Simulation summary

The V_O-In_Hf complex in monoclinic hafnium(IV) oxide (3-coordinate O site, mean O–Hf bond length 2.08 Å, spin-only moments 0 μB (charge +1) and 1 μB (charge 0)) was studied in r2SCAN (remark: one charge is never the lowest (negative U); from an extrapolated curve; such barriers missed their lab check, and real ones can be far lower), where its classical capture barrier from the configuration-coordinate curves (electron capture at charge +1) equals 0.03 eV.
Nb on Si's site in beta-Si3N4 (P63/m) (net spin 0 μB at charge +1 and 1 μB at charge 0) was studied in r2SCAN (remark: such barriers missed their lab check, and real ones can be far lower), where its classical capture barrier from the configuration-coordinate curves (electron capture at charge +1) equals 2.39 eV, its Marcus capture barrier (electron capture at charge +1) equals 1.86 eV, its classical capture barrier from the configuration-coordinate curves (hole capture at charge 0) equals 0.72 eV and its Marcus capture barrier (hole capture at charge 0) equals 0.68 eV.
Within DD-r2SCAN, an As_O center in monoclinic gallium sesquioxide (3-fold Ga-coordinated O site, mean distance 1.91 Å, total magnetic moment 1 μB for q = +2 and 0 μB for q = +1, metastable configuration for q = +1) (remark: one charge is never the lowest (negative U); such barriers missed their lab check, and real ones can be far lower) is found to have a classical capture barrier from the configuration-coordinate curves (electron capture at charge +2) of 0.50 eV and a Marcus capture barrier (electron capture at charge +2) of 0.46 eV.
A Si_i center in 4H-carborundum (net spin moment: 1 μB for charge +3, 0 μB for charge +2) was studied in HSE06 (remark: one charge is never the lowest (negative U); such barriers missed their lab check, and real ones can be far lower), where its classical capture barrier from the configuration-coordinate curves (hole capture at charge +2) equals 0.16 eV and its Marcus capture barrier (hole capture at charge +2) equals 0.19 eV.
Within DD-r2SCAN, a Sr_Ga center in hexagonal gallium mononitride (net spin moment: 1 μB for charge 0, 0 μB for charge -1) (remark: such barriers missed their lab check, and real ones can be far lower) is found to have a classical capture barrier from the configuration-coordinate curves (electron capture at charge 0) of 1.38 eV, a Marcus capture barrier (electron capture at charge 0) of 1.51 eV and a Marcus capture barrier (hole capture at charge -1) of 0.06 eV.
A Fe_Si center in low quartz (silicon(IV) oxide) (net spin moment: 3 μB for charge +1, 4 μB for charge 0) was studied in HISS (remark: such barriers missed their lab check, and real ones can be far lower), where its classical capture barrier from the configuration-coordinate curves (hole capture at charge 0) equals 0.03 eV and its Marcus capture barrier (hole capture at charge 0) equals 0.04 eV.
A Zr_i center in diamond cubic elemental silicon (Fd-3m) (net spin moment: 3 μB for charge +1, 2 μB for charge 0) was studied in r2SCAN (remark: the spin is unsure; from an extrapolated curve; such barriers missed their lab check, and real ones can be far lower), where its classical capture barrier from the configuration-coordinate curves (electron capture at charge +1) equals 0.17 eV.
Within HSE06, the H_i-W_In complex in monoclinic indium gallium zinc oxide (InGaZnO4) (P2/m) (ordered cation arrangement, at the In site with 6 O nearest neighbours, mean distance 2.19 Å, net magnetization 1 μB in charge state +3 and 2 μB in charge state +2) (remark: the pair isn't bound at some charges; such barriers missed their lab check, and real ones can be far lower) is found to have a classical capture barrier from the configuration-coordinate curves (hole capture at charge +2) of 0.68 eV.
Li on In's site in bixbyite In2O3 (Ia-3) (on the In site with 6 O neighbours at a mean 2.19 Å, net spin 1 μB at charge +1 and 0 μB at charge 0) was studied in HSE06 (remark: the same atoms are lower as another defect; the carrier changes its orbital on the way; such barriers missed their lab check, and real ones can be far lower), where its classical capture barrier from the configuration-coordinate curves (electron capture at charge +1) equals 0.18 eV and its Marcus capture barrier (electron capture at charge +1) equals 0.40 eV.
Within HSE06, a Mn_La center in hexagonal lanthanum sesquioxide (P-3m1) (total magnetic moment 3 μB for q = +1 and 4 μB for q = 0, metastable configuration at q = +1) (remark: one charge is never the lowest (negative U); may be a broken-symmetry spin state; the host also self-traps holes; from an extrapolated curve; such barriers missed their lab check, and real ones can be far lower) is found to have a classical capture barrier from the configuration-coordinate curves (hole capture at charge 0) of 0.03 eV and a Marcus capture barrier (hole capture at charge 0) of 0.04 eV.
Within r2SCAN, an Os_Zr center in monoclinic zirconium(IV) oxide (P21/c) (net spin moment: 3 μB for charge +1, 2 μB for charge 0) (remark: from an extrapolated curve; such barriers missed their lab check, and real ones can be far lower) is found to have a classical capture barrier from the configuration-coordinate curves (electron capture at charge +1) of 0.57 eV.
Within DD-r2SCAN, a Mn_Ga center in ZB gallium monoarsenide (net spin moment: 4 μB for charge 0, 5 μB for charge -1) (remark: depends on the cell's size; from an extrapolated curve; such barriers missed their lab check, and real ones can be far lower) is found to have a classical capture barrier from the configuration-coordinate curves (hole capture at charge -1) of 0.18 eV.